First-principles data

Formula  Space group  Theory  Result
AlRu₂Sc₂  Immm, orthorhombic  r²SCAN  interband imaginary permittivity ε″ at 3 eV 16; interband imaginary permittivity ε″ at 5 eV 8.4
CaY3Se4  I4/mmm  r²SCAN  interband imaginary permittivity ε″ at 3 eV 0.93; interband imaginary permittivity ε″ at 5 eV 6.8
Ga₃Cu₂Y₂  C2/m, monoclinic  r²SCAN  interband imaginary permittivity ε″ at 3 eV 13; interband imaginary permittivity ε″ at 5 eV 8.4
AlZn₂Rh₄Zr  P4/mmm, tetragonal  r²SCAN  interband imaginary permittivity ε″ at 3 eV 17; interband imaginary permittivity ε″ at 5 eV 9.3
RhPtBa₂N₂  Pmmm, orthorhombic  r²SCAN  interband imaginary permittivity ε″ at 3 eV 5.6; interband imaginary permittivity ε″ at 5 eV 4.3
ErIr2Si2  I4/mmm  r²SCAN  interband imaginary permittivity ε″ at 3 eV 12; interband imaginary permittivity ε″ at 5 eV 8.8
Pt₂Sr₃  R3̄, rhombohedral  r²SCAN  interband imaginary permittivity ε″ at 0.5 eV 46; interband imaginary permittivity ε″ at 0.75 eV 35; interband imaginary permittivity ε″ at 1 eV 27; interband imaginary permittivity ε″ at 1.25 eV 17; interband imaginary permittivity ε″ at 1.5 eV 14; interband imaginary permittivity ε″ at 2 eV 9.8
AlPtTa  I4mm, tetragonal  r²SCAN  interband imaginary permittivity ε″ at 0.5 eV 1.2; interband imaginary permittivity ε″ at 0.75 eV 22; interband imaginary permittivity ε″ at 1 eV 33; interband imaginary permittivity ε″ at 1.25 eV 38; interband imaginary permittivity ε″ at 1.5 eV 30; interband imaginary permittivity ε″ at 2 eV 25
IrSc₃C₄  C2/m, monoclinic  r²SCAN  interband imaginary permittivity ε″ at 3 eV 12; interband imaginary permittivity ε″ at 5 eV 8.0
Co₄Mn₃As  I4/mmm, tetragonal  r²SCAN  interband imaginary permittivity ε″ at 0.5 eV 69; interband imaginary permittivity ε″ at 0.75 eV 32; interband imaginary permittivity ε″ at 1 eV 21; interband imaginary permittivity ε″ at 1.25 eV 15; interband imaginary permittivity ε″ at 1.5 eV 12; interband imaginary permittivity ε″ at 2 eV 12
PtRhZrMg  F4̄3m, cubic  r²SCAN  interband imaginary permittivity ε″ at 3 eV 12; interband imaginary permittivity ε″ at 5 eV 11
Sb₂Se  P2/m, monoclinic  r2SCAN+rVV10  interband imaginary permittivity ε″ at 3 eV 9.8; interband imaginary permittivity ε″ at 5 eV 2.3
Pd₂SrGeSb  P4/nmm, tetragonal  r²SCAN  interband imaginary permittivity ε″ at 3 eV 3.8; interband imaginary permittivity ε″ at 5 eV 7.2
Rh₄RuY₅  P4/mmm, tetragonal  r²SCAN  interband imaginary permittivity ε″ at 0.5 eV 85; interband imaginary permittivity ε″ at 0.75 eV 45; interband imaginary permittivity ε″ at 1 eV 28; interband imaginary permittivity ε″ at 1.25 eV 19; interband imaginary permittivity ε″ at 1.5 eV 14; interband imaginary permittivity ε″ at 2 eV 9.3
SnZr₂GeTe₂  P4̄m2, tetragonal  r²SCAN  interband imaginary permittivity ε″ at 3 eV 19; interband imaginary permittivity ε″ at 5 eV 12
In₂Pd₈As  P4/mmm, tetragonal  r²SCAN  interband imaginary permittivity ε″ at 0.5 eV 32; interband imaginary permittivity ε″ at 0.75 eV 34; interband imaginary permittivity ε″ at 1 eV 50; interband imaginary permittivity ε″ at 1.25 eV 54; interband imaginary permittivity ε″ at 1.5 eV 37; interband imaginary permittivity ε″ at 2 eV 23